According to DFT (r2SCAN), Sc3Hf2TaCo6 (Cmmm) has an aggregate compressional wave velocity V_P of 5.144 km/s, a transverse sound velocity v_t of the polycrystalline aggregate of 2.958 km/s and a Debye temperature (elastic) of 392.1 K.
At the r²SCAN+rVV10 level, Pd2CuIn intermetallic (P4/mmm) shows a volume per atom of 15 Å^3/atom.
At the DFT (PBEsol) level, silver gold indium antimonide (Ag2Au6InSb) (C2) shows an enthalpy of formation of -0.1 eV atom⁻¹.
At the hybrid DFT (HSE06) level, IrMn3Ag2 (Pm) shows a magnetic moment per atom of 0.7 Bohr magnetons per atom.
According to r²SCAN+D3(BJ), indium gallium selenide (In3GaSe4) (P3m1) ([11-20] axis strained by -2.4%, remaining dimensions unchanged) has a direction-averaged hole mass m_h (harmonic mean) of 0.256 m0, an E_strained − E_unstrained of 4.133 meV atom⁻¹ and a σ_uniaxial (tensile > 0) of -1.955 GPa.
At the rSCAN level, HfZr2PtAu2Al3 (Amm2) (under biaxial strain of -4.5% in the (001) plane) shows a DOS within ~0.2 eV of E_F of 0.314 states/eV per atom.
According to DFT (PBEsol), Mg2GeSe4 (Fd-3m) has a G_H of 22.21 GPa, an E_VRH of 59.26 GPa, an elastic modulus C11 of 82.04 GPa, an elastic modulus C12 of 48.48 GPa, an elastic modulus C44 of 26.79 GPa and a ν (Hill average) of 0.335.
According to HISS, Hf5TiRh8In2 (P2/m) (+2.4% biaxial strain in the (100) plane, other dimensions held) has a DOS within ~0.4 eV of E_F of 0.431 states/eV per atom.
According to DFT (r2SCAN), PbSnSTe (P2/m) has a volume per atom of 29 Å^3/atom.
At the DFT (r2SCAN) level, cadmium titanium carbide (CdTi2C) (R-3m) (with the lattice vectors of MgTi2C) shows a DOS within ~0.2 eV of E_F of 0.472 states/eV per atom and an average electron speed at the Fermi level of 3.560 10⁵ m/s.
At the evGW0@r²SCAN level, MgZnSSe (Pm) (under biaxial strain of +1.6% in the (001) plane) shows a calculated band gap of 3.8 eV.
At the DFT (r2SCAN) level, gallium nitride (GaN4) (C2/m) shows a DOS within ~0.2 eV of E_F of 0.294 states/eV per atom.
According to r²SCAN+rVV10, C7H9NO2S (P1) has a calculated direct gap E_g,dir of 4.329 eV.
At the SevenNet-l3i5 (machine-learned potential) level, titanium niobium germanide (Ti3Nb3Ge4) (Amm2) shows a volume per atom of 17 Å^3/atom.
According to v2-sregTM, HfSnS3Se (Cm) ([010] axis strained by -2.4%, remaining dimensions unchanged) has a DOS within ~0.2 eV of E_F of 0.092 states/eV per atom.
According to PET-OMAD-S (machine-learned potential), B2NP (Pmn21) has a minimum optical phonon frequency ω_min at the Γ point (imaginary modes negative) of 230.9 cm⁻¹.
According to r²SCAN+D3(BJ), BiSc5Se6Te3 (P3m1) has an electron effective mass of 1.13 m0.
At the HISS level, C6H8N10O10 (P-1) (at 1.5 GPa) (remark: doubtful) shows a direction-averaged hole mass m_h (harmonic mean) of 2.329 m0.
According to AM05, NiPdHg2 intermetallic (P4/mmm) (remark: doubtful) has an average electron speed at the Fermi level of 4.706 10⁵ m/s.
According to PBEsol+D3(BJ), CdZn intermetallic (Pm-3m) has a volume per atom of 17 Å^3/atom.
According to DFT (PBEsol), orthorhombic iron disilicide (at 2 GPa) has a calculated direct gap E_g,dir of 0.820 eV. Experiment gives FeSi2 (β, Cmce) at ambient pressure a smallest direct gap of 0.85 eV.
According to HSE12s, Al2CuAgO4 (P-6m2) has a calculated direct gap E_g,dir of 3.687 eV.
At the PET-OMAD-S (machine-learned potential) level, Sc4Ir2Zn (R-3m) shows a volume per atom of 19 Å^3/atom.
At the DFT (r2SCAN) level, Co7MnNi2 (P3m1) shows an enthalpy of formation of 0.0 eV atom⁻¹.